Computed values

Task: estimate the MN15-L result for Zn_{Ni} (site 1 of 2) in Pt5Ni3 (space group P4/mmm, #123) (doped with 16.7% zinc) (remark: doubtful).
Answer: total spin magnetic moment of the cell 7.919 μ_B

Task: estimate the optB88-vdW result for Li_{Hf} in cubic Hf3N4 (site fraction 1/12) (remark: doubtful).
Answer: total spin magnetic moment of the cell 0.240 μ_B and largest on-site spin moment 0.034 μ_B

Q: What does LDA give for Ga substituting for Mg in CaMgTi2O6 (space group R3) (1 in 4)?
A: The total spin magnetic moment of the cell is 0.983 μ_B and the largest on-site spin moment is 0.143 μ_B.

Q: What does SOGGA give for a neutral H interstitial in Na3Ca3AlSb4 (space group P63mc) (44-atom cell) (remark: doubtful)?
A: The total spin magnetic moment of the cell is 0.456 μ_B and the largest on-site spin moment is 0.016 μ_B.

Task: estimate the r2SCAN result for Ti_{Cd} in CdCN2 (space group R-3m, #166) (site fraction 1/16).
Answer: total spin magnetic moment of the cell 2 μ_B and largest on-site spin moment 1.332 μ_B

Task: estimate the r2SCAN result for C_{N} in a sheet of ZrNCl (site fraction 1/8) (remark: doubtful: the moment doesn't fit the electron count, so bands are partly filled on this k-mesh).
Answer: total spin magnetic moment of the cell 0.556 μ_B and largest on-site spin moment 0.219 μ_B

Q: What does WC give for Mo_{Ag} in Ag2CO3 (space group P2_1/m, #11) (site fraction 1/12) (remark: doubtful: the moment doesn't fit the electron count, so bands are partly filled on this k-mesh)?
A: The total spin magnetic moment of the cell is 4.439 μ_B and the largest on-site spin moment is 3.062 μ_B.

Q: What does PBEsol give for P_{S} (site 2 of 2) in ordered SrS0.8Se0.2 (space group C2/m, #12) (site fraction 1/12)?
A: The total spin magnetic moment of the cell is 1 μ_B.

Q: What does r2SCAN give for V_{Sc}[0] (site 1 of 2) in MgSc2HfO6 (space group R3, #146) (calculated in a cell of 40 atoms)?
A: The total spin magnetic moment of the cell is 3 μ_B and the largest on-site spin moment is 0.601 μ_B.

Q: What does PBEsol give for Ba_{i}[0] in BaInVF6 (space group P3m1, #156) (calculated in a cell of 27 atoms)?
A: The total spin magnetic moment of the cell is 8 μ_B and the largest on-site spin moment is 2.011 μ_B.

Q: What does vdW-DF give for Ti_{i}[0] in ordered Hf0.5Ti0.5O2 (space group Pnc2, #30) (calculated in a cell of 24 atoms) (remark: doubtful: the moment doesn't fit the electron count, so bands are partly filled on this k-mesh)?
A: The total spin magnetic moment of the cell is 0.608 μ_B and the largest on-site spin moment is 0.423 μ_B.

Q: What does TM give for In_{Si} in ordered Ge0.5Si0.5O2 (space group I-4, #82) (doped with 20% indium)?
A: The total spin magnetic moment of the cell is 1 μ_B and the largest on-site spin moment is 0.154 μ_B.